{"compound": "CuFeO₃", "space_group": "R-3", "method": "r2SCAN+U", "volume [Å³/atom]": 9.8}
{"compound": "TlHg₃O₂F₃", "space_group": "Pc", "method": "r2SCAN+rVV10", "density [g/cm³]": 10.19, "cohesive energy [eV/atom]": 2.60}
{"compound": "monoclinic TiO", "space_group": "C2/m", "system": "spin polarisation off", "method": "r2SCAN+U", "energy of formation [eV/atom]": -2.56, "observed": "TiO (alpha, C2/m): formation enthalpy -2.8121 eV/atom"}
{"compound": "Pb2LuNbO6", "space_group": "R3", "method": "r2SCAN+rVV10", "volume [Å³/atom]": 14.1}
{"compound": "RbFeTi3O8", "space_group": "Cm", "method": "r2SCAN", "volume [Å³/atom]": 14.1}
{"compound": "Ta₃Ir", "space_group": "Pm-3n", "method": "r2SCAN", "volume [Å³/atom]": 17.0}
{"compound": "SiH₂Se", "space_group": "P2₁/c", "method": "r2SCAN+D4", "energy of formation [eV/atom]": -0.19}
{"compound": "Ag3IBr2", "space_group": "Pmmm", "method": "r2SCAN+rVV10", "computed least direct gap [eV]": 1.49}
{"compound": "Cd₂Ni₃F₁₅", "space_group": "R3", "method": "r2SCAN+U", "density [g/cm³]": 4.68}
{"compound": "YNi₄Hg", "space_group": "F-43m", "method": "r2SCAN", "density [g/cm³]": 10.25, "energy above competing phases [meV/atom]": -7, "cohesive energy [eV/atom]": 4.16, "states at Fermi level [per eV per atom]": 0.46}
{"compound": "CuNi₂O₃", "space_group": "C2/m", "method": "HSE06", "computed band gap [eV]": 3.20}
{"compound": "CsAuClF₂", "space_group": "C2/m", "method": "r2SCAN+rVV10", "density [g/cm³]": 5.35, "energy above competing phases [meV/atom]": 45}